We ran HSE06@PBE on a free-standing 2D crystal of PdTe₂ (in-plane strain: -2%, biaxial) and found that its ionization energy is 5.51 eV.